Computed values

We ran rev-vdW-DF2 on the band of the symmetric C-H stretch of CH3 bonded to N (one mode per cell) at the reacting site after the step SiMe3(NMe2) → SiMe3* + NMe2* on Ru(0001) with hcp-site O at one-quarter-monolayer coverage in a (2×2) arrangement (1.0 nm² surface cell) (remark: not checked against measurements; the product may have lower forms) and found that its surface-normal component of the infrared intensity per cell is 11 km/mol.

When the band of the antisymmetric C-H stretch of CH3 bonded to C (4 modes per cell) at the reacting site after the step Ru(dmbd)(CO)3 → Ru(dmbd)(CO)2* + CO* (dmbd = 2,3-dimethylbutadiene) on adsorbate-free Mo(110) (1.1 nm² surface cell) is calculated with r2SCAN+rVV10 (remark: not checked against measurements; the product may have lower forms), the surface-normal component of the infrared intensity per cell is 11 km/mol.

We ran DFT (PBEsol) on the band of the Si-O stretch of OH bonded to Si (mixed with the motion of the slab's own bonds; the lower in wavenumber of 2 such; 3 modes per cell) at the reacting site after the step O-SiMe3* + MoO2Cl2 → O-MoO2Cl* + SiMe3Cl (earlier: SiMe3(NMe2) binds at O-H and loses NMe2 as HNMe2) on OH-terminated α-cristobalite SiO2(101) with 4.9 single Si-OH groups per nm² (1.6 nm² surface cell) (remark: not checked against measurements; the product may have lower forms) and found that its surface-normal component of the infrared intensity per cell is 180 km/mol.

We ran DFT (PBEsol) on the band of the Al-O stretch of OH bonded to two Al (one mode per cell) at the reacting site after the step O-H* + SiCl4 → O-SiCl3* + HCl on hydroxylated α-Al2O3(0001) surface with 15.3 bridging OH groups per nm² (1.4 nm² surface cell) (remark: not checked against measurements; the product may have lower forms; less sure, as it couples to atoms that were held) and found that its surface-normal component of the infrared intensity per cell is 22 km/mol.

We ran rev-vdW-DF2 on the band of the twist of SiH2 bonded to Cl and Ge (one mode per cell) at the reacting site after the step SiH3Cl(g) → SiH2Cl* + H* (at the two atoms of one dimer (bare Si and bare Ge)) on clean, 2×1-reconstructed (001) face of silicon (2.4 nm² surface cell) (remark: not checked against measurements; the product may have lower forms) and found that its surface-normal component of the infrared intensity per cell is 1.1 km/mol.

We ran rev-vdW-DF2 on the band of the bend of OH bonded to Al (mixed with the Al-O stretch of OH bonded to Al; 3 modes per cell) at the reacting site before the step O-H* + Hf(NMe2)4 → O-Hf(NMe2)3* + HNMe2 on (10-10) face of AlN whose topmost Al atoms each carry one OH and whose topmost N atoms each carry one H (0.9 nm² surface cell) (remark: not checked against measurements) and found that its surface-normal component of the infrared intensity per cell is 52 km/mol.

When the band of the antisymmetric Hf-O stretch of O bonded to four Hf (mixed with the antisymmetric Hf-O stretch of O bonded to three Hf; one mode per cell) at the reacting site after the step HfCl4 → HfCl3* + Cl* on bare m-HfO2(-111) (1.3 nm² surface cell) is calculated with rev-vdW-DF2 (remark: not checked against measurements; the product may have lower forms; less sure, as it couples to atoms that were held), the surface-normal component of the infrared intensity per cell is 0.7 km/mol.

When the band of the bend of GeH bonded to Ge and two Si (mixed with the bend of GeH bonded to three Si; 2 modes per cell) at the reacting site before the step Si-H* + MoO2Cl2 → Si-MoO2Cl* + HCl on H:Si0.5Ge0.5(100)-2×1 with both atoms of every dimer singly H-terminated (1.2 nm² surface cell) is calculated with DFT (PBEsol) (remark: not checked against measurements; one random arrangement of the alloy), the surface-normal component of the infrared intensity per cell is 0.1 km/mol.

When the band of the O-H stretch of weakly hydrogen-bonded OH bonded to two Zn (one mode per cell) at the reacting site after the step O-H* + HfCl4 → O-HfCl3* + HCl on amorphous InGaZnO4 with 6.9 OH per nm² (1.2 nm² cell) is calculated with DFT (PBEsol) (remark: not checked against measurements; one small patch, and a learned potential made the glass; the product may have lower forms; rough, from few k-points), the I_IR per cell (in-plane, x + y) is 260 km/mol.

We ran rev-vdW-DF2 on the band of the symmetric N-H stretch of hydrogen-bonded NH2 bonded to Si (mixed with the antisymmetric N-H stretch of weakly hydrogen-bonded NH2 bonded to Si; one mode per cell) at the reacting site before the step N-H* + HfCl4 → N-HfCl3* + HCl on a-Si3N4 with 4.3 NH2 sites/nm² and 4.3 NH sites/nm² (1.2 nm² surface cell) (remark: not checked against measurements; one small patch, and a learned potential made the glass) and found that its surface-normal component of the infrared intensity per cell is 0.6 km/mol.

We ran DFT (PBEsol) on the band of the antisymmetric Ti-N stretch of N bonded to Hf and five Ti (one mode per cell) at the reacting site after the step HfCl4 → HfCl3* + Cl* on bare TiN(100) surface (1.2 nm² surface cell) (remark: not checked against measurements; the product may have lower forms) and found that its surface-normal component of the infrared intensity per cell is 0.0 km/mol.

When the band of the Si-O stretch of O bonded to three La and Si (mixed with the symmetric N-C stretch of CH3 bonded to N; the higher in wavenumber of 2 such; one mode per cell) at the reacting site after the step SiMe3(NMe2) → SiMe3* + NMe2* on bare La2O3(0001) in its hexagonal phase (1.2 nm² surface cell) is calculated with rev-vdW-DF2 (remark: not checked against measurements; the product may have lower forms), the surface-normal component of the infrared intensity per cell is 91 km/mol.